First-principles data

r2SCAN+rVV10//rev-vdW-DF2 run on reaction Ru(Me-amd)(CO)2* → Ru(CO)2* + Me-amd* on Ru(10-15), Me-amd: N,N'-dimethylacetamidinate (remark: the same calculation in rev-vdW-DF2 missed its lab check) finished: activation barrier from the adsorbed reactant = 0.24 eV
LAK on r2SCAN geometries run on indium zinc oxide (amorphous, 1 In per 1 Zn), Zn atom (with a share of the trapped electrons; neighbours O at 1.82, 1.87 and 1.90 Å; nearest metal Zn at 2.89 Å; 3.33 Å from the defect) at an O vacancy (charge 0; the missing O was bonded to 3 In and 1 Zn; nearest metals Zn at 1.8 Å, In at 2.0 Å, In at 2.5 Å, In at 2.7 Å and Zn at 2.8 Å) (remark: such values missed their lab check; a learned potential made the glass) finished: quadrupole coupling C_Q of ⁶⁷Zn = 55.8 MHz, field-gradient asymmetry η = 0.45
HSE06 hybrid DFT run on beta-Si3N4 in P63/m, Ta in an interstitial position (Ta_i), charge +1, spin 1, about S6 symmetry, nucleus: Si with 4 N at 1.71 to 1.77 Å, 2.82 Å from the atom with the most spin, mean of 6 alike finished: net spin on the atom (in its Voronoi cell) = 0.017 electrons, net p spin on the atom (in its PAW sphere) = 0.002 electrons, net d spin on the atom (in its PAW sphere) = 0.004 electrons
HSE06 on r2SCAN geometries run on amorphous In-Ga oxide (In:Ga = 1:1), In atom (with a share of the trapped electrons; neighbours O at 2.07, 2.17, 2.26 and 2.37 Å; nearest metal Ga at 2.65 Å; 1.45 Å from the defect) at an O vacancy (charge 0; the missing O was bonded to 1 In and 3 Ga; nearest metals In at 1.5 Å, Ga at 1.6 Å, Ga at 2.7 Å, Ga at 2.7 Å and Ga at 3.1 Å) (remark: such values missed their lab check, which had only other elements; a learned potential made the glass; includes a lasting rearrangement of the glass) finished: quadrupole coupling C_Q of ¹¹⁵In = -432 MHz, field-gradient asymmetry η = 0.72
ωB97M-V//r2SCAN+rVV10 run on otherwise H-covered 4H-SiC(000-1) with bilayer steps, reaction SiH2Cl* + H* → SiH2* + HCl(g) (elimination from an adsorbed fragment; the group's Cl leaves with the other site's H, and its Si atom bonds to that site) at an atom of a step's edge and the lower terrace's nearest (Si-SiH2Cl and C-H), 2.62 nm² cell (remark: not checked against measurements) finished: activation barrier = 3.18 eV, reverse barrier (from the adsorbed products) = 1.68 eV
rev-vdW-DF2 run on bare Cu(100), ordered monolayer of the carboxylic acid C5H10O2 (R-COOH → RCOO* + ½ H2, R = butyl), 5.26 molecules per nm², 2 per cell finished: number of gauche bonds in the tails = 0 per cell, mean number of bonds to the surface = 2.5 per molecule, mean bond length from the molecule's O to the surface's Cu = 2.03 Å
rev-vdW-DF2//r2SCAN+rVV10 run on NF2 adsorbed on α-cristobalite SiO2(101) with 4.9 single silanols per nm², coverage 0.61 per nm², intact (remark: the same calculation in r2SCAN+rVV10 missed its lab check; at best metastable, as a reacted form is lower in r2SCAN+rVV10) finished: adsorption energy (negative if bound) = -0.13 eV
DFT-LDA run on Y,F-codoped polar orthorhombic ZrO2 (Pca2₁) with Y on 12.5% of cation sites and F on 6.25% of anion sites, fully relaxed, one Zr28Y4O60F4 SQS, lowest unconstrained polarization switching pathway found for 32 f.u. (remark: not checked against measurements) finished: switching barrier = 36.7 meV per formula unit
HISS + transition-state theory with a kT/h prefactor run on near-interface Si dangling bond backed by three Si, Si2N2O on Si(001), 1.0 Å into the Si from interface 2, total charge +1, reaction: Si-H + H in a bond of the channel → bare Si + H2 (remark: one path at one site in one model; the H2 is bound to the site; the reactants have a lower arrangement; the same calculation in HSE06 missed its lab check) finished: log10 of the zero-point-corrected forward rate per second (at 125 °C) = 2.1, log10 of the zero-point-corrected forward rate per second (at 400 °C) = 6.8
scalar-relativistic MP2 run on isolated system of one neutral calcium atom and one neutral gallium atom, lowest-energy state found, zero impact parameter, as a function of c.m. collision energy (remark: not checked against measurements) finished: distance of closest approach (at 1 eV) = 2.259 Å, distance of closest approach (at 3 eV) = 1.987 Å, distance of closest approach (at 10 eV) = 1.632 Å, distance of closest approach (at 30 eV) = 1.305 Å, distance of closest approach (at 100 eV) = 0.997 Å, distance of closest approach (at 300 eV) = 0.737 Å
scalar-relativistic MP2 run on isolated system of one neutral calcium atom and one neutral silver atom, lowest-energy state found, with respect to the isolated atoms (remark: not checked against measurements) finished: interaction energy (1.3 Å apart) = 35.65 eV, interaction energy (1.4 Å apart) = 23.60 eV, interaction energy (1.5 Å apart) = 15.49 eV, interaction energy (1.6 Å apart) = 10.17 eV, interaction energy (1.8 Å apart) = 4.224 eV, interaction energy (2 Å apart) = 1.357 eV
r2SCAN+rVV10 run on a free-standing (111) film of 5 cation layers cut from polar orthorhombic (Pca21) HfO2, polar axis c, 1×2 cell, with 1 × (O²⁻ added on the positive face and O²⁻ taken off on the negative face) per 90 Å² cell (remark: not checked against measurements) finished: mean bond length in cation layer 1 (counted from the polarization's positive face) = 2.116 Å, mean bond length in cation layer 2 (counted from the polarization's positive face) = 2.131 Å, mean bond length in cation layer 3 (counted from the polarization's positive face) = 2.131 Å, mean bond length in cation layer 4 (counted from the polarization's positive face) = 2.129 Å, mean bond length in cation layer 5 (counted from the polarization's positive face) = 2.102 Å